Computed values

Q: What does PBEsol give for SrZnOTe in #186?
A: The heat of formation is -1.6 eV/atom.

Task: estimate the MACE-MPA-0 (machine-learned potential) result for La2Y2O in P4/mmm.
Answer: heat of formation -1.2 eV/atom

Task: estimate the r2SCAN result for ordered AlP0.625Sb0.375 in #6.
Answer: heat of formation -0.5 eV/atom

Task: estimate the LAK result for BaIrPdO6 in #149 (remark: doubtful: it includes the strain energy of another functional's geometry).
Answer: heat of formation -1.4 eV/atom

Q: What does r2SCAN give for BaYPt2 in #38?
A: The heat of formation is -1.0 eV/atom.

Q: What does PET-OMat-S (machine-learned potential) give for PbGe3Se2Te2 in #8?
A: The heat of formation is -0.2 eV/atom.

Q: What does MACE-MPA-0 (machine-learned potential) give for La2Co2NiPtAs4 in #21?
A: The heat of formation is -0.8 eV/atom.

Q: What does r2SCAN give for Ca4BiSeSI in #119?
A: The heat of formation is -1.8 eV/atom.

Q: What does SCAN+rVV10 give for SbSeCl in #186?
A: The heat of formation is -0.6 eV/atom.

Q: What does r2SCAN give for Nb2AlC in #160?
A: The heat of formation is -0.6 eV/atom.

Q: What does PET-OMat-S (machine-learned potential) give for Sn2PbSi in #156?
A: The heat of formation is 0.2 eV/atom.

Task: estimate the r2SCAN result for HfMoP in #189.
Answer: heat of formation -1.0 eV/atom

Q: What does rVV10 give for Hf2VS3Se3 in #146?
A: The heat of formation is -1.2 eV/atom.

Q: What does PBEsol give for Zr2SnN in #160?
A: The heat of formation is -1.3 eV/atom.

Task: estimate the rVV10 result for Zr2MoSe3Te3 in #156.
Answer: heat of formation -0.8 eV/atom

Q: What does MS0 give for K2OsO2Br3Cl in #42?
A: The heat of formation is -1.2 eV/atom.

Q: What does HSE06 give for La2Cu2Sn in Immm?
A: The heat of formation is -0.5 eV/atom.

Q: What does rev-vdW-DF2 give for Cd4SnTe5 in #139?
A: The heat of formation is -0.3 eV/atom.

Q: What does MACE-MPA-0 (machine-learned potential) give for TiMg2 in #191?
A: The heat of formation is 0.2 eV/atom.

Q: What does MS-PBEl give for PdCuZnAl in #99?
A: The heat of formation is -0.5 eV/atom.

Q: What does PBEsol give for CuAu4Sn in #12?
A: The heat of formation is 0.0 eV/atom.

Q: What does HSE06 give for CdTl4Sb4Te in #160?
A: The heat of formation is 0.0 eV/atom.

Q: What does optB88-vdW give for B3Al2P4As in #160 (remark: doubtful: it includes the strain energy of another functional's geometry)?
A: The heat of formation is -0.2 eV/atom.

Q: What does PBEsol give for K3AgAu2Cl6 in #12?
A: The heat of formation is -1.1 eV/atom.

Q: What does SCAN give for Zn2CdS2Se in Cmc21 (remark: doubtful: it includes the strain energy of another functional's geometry)?
A: The heat of formation is -0.8 eV/atom.

Task: estimate the r2SCAN result for Li2MoBr6 in #148 (remark: doubtful: it includes the strain energy of another functional's geometry).
Answer: heat of formation -1.3 eV/atom

Q: What does PBEsol give for Ti2N2Se in #164?
A: The heat of formation is -1.4 eV/atom.

Task: estimate the TM result for ZrNbB4 in #47 (1 + 1 superlattice).
Answer: heat of formation -1.0 eV/atom

Task: estimate the HSE06 result for Au2Si in #63.
Answer: heat of formation 0.1 eV/atom

Task: estimate the r2SCAN result for SrYAg2 in #123.
Answer: heat of formation -0.3 eV/atom

Q: What does r2SCAN give for Be3Cd5S8 in #160?
A: The heat of formation is -0.8 eV/atom.

Task: estimate the PET-OMAD-S (machine-learned potential) result for Ga3BAs2Sb2 in #25.
Answer: heat of formation 0.0 eV/atom